Computed values

TiMgBi2O6 (P1, No. 1); r²SCAN; hole mass (at 9° from [110]) 1.0 m_e; hole mass (at 10° from [1−10]) 1.8 m_e; hole mass (at 9° from the normal to the ab plane) 3.2 m_e
CoSrO3 (C2/c, No. 15); r2SCAN+U; hole mass (at 10° from [10−1]) 2.6 m_e; hole mass (at 17° from [101]) 6.8 m_e; hole mass (along b) 10 m_e
AuI7 (P-1, No. 2); r2SCAN+rVV10; hole mass (at 13° from [1−11]) 0.35 m_e; hole mass (at 17° from [110]) 1.3 m_e; hole mass (at 2° from [1−1−1]) 6.9 m_e
huntite-type GdFe3B4O12; r2SCAN+U; hole mass (in the ab plane) 3.0 m_e; hole mass (along c) 4.5 m_e
MgHgS2 (Cm); r²SCAN; hole mass (along b) 0.34 m_e; hole mass (at 19° from the normal to the ab plane) 1.8 m_e; hole mass (at 19° from a) 5.9 m_e
Ag2PbAlF8 (P-1); r²SCAN; hole mass (at 19° from [1−10]) 3.3 m_e; hole mass (at 24° from the normal to the bc plane) 3.4 m_e; hole mass (at 10° from the normal to the ab plane) 12 m_e
ZrNa2Se3 (C2/m, No. 12); r²SCAN; hole mass (along a) 0.47 m_e; hole mass (along b) 0.65 m_e; hole mass (normal to the ab plane) 4.1 m_e
InRbI4 (R3c, No. 161); r2SCAN+rVV10; hole mass (in the ab plane) 4.0 m_e; hole mass (along c) 4.3 m_e
SrHBr (P4/nmm, No. 129); r²SCAN; hole mass (in the ab plane) 1.9 m_e; hole mass (along c) 0.47 m_e
HgAg2GeTe2Se2 (Fmm2, No. 42); HSE06 with spin–orbit coupling; hole mass 0.35 m_e; hole mass in the lightest direction 0.16 m_e; hole mass in the heaviest direction 1.8 m_e; hole density of states mass 0.35 m_e; effective density of valence states at 300 K 5.2e+18 per cm³
Al3PuB4O12 (C2, No. 5); r²SCAN; hole mass (at 15° from [10−1]) 27 m_e
Cs2MgSiS4 (Fddd); r2SCAN+rVV10; hole mass (along a) 1.6 m_e; hole mass (along b) 1.7 m_e; hole mass (along c) 14 m_e